Task: estimate the r2SCAN+rVV10//rev-vdW-DF2 result for the reaction Ru(dmbd)(CO)3* → Ru(CH3C(CH2)C(CH2)CH2)(CO)3* + H* on Ru(10-15) (dmbd: 2,3-dimethylbutadiene) (remark: the same calculation in rev-vdW-DF2 missed its lab check; it probably has a faster way to split).
Answer: reaction barrier measured from the adsorbed reactant 0.39 eV and TS energy vs. gas-phase reactant -5.20 eV